Calculated properties

| Compound | Symmetry | Theory | Remark | Result |
|---|---|---|---|---|
| hexagonal W2AlC (20-21) | P6_3/mmc, no. 194 | DFT (r2SCAN) | perhaps lowered by a distortion | surface energy 2.09 J/m2 |
| trigonal TiNb5C3 | P31m, no. 157 | DFT (r2SCAN) | - | formation energy -0.60 eV/atom |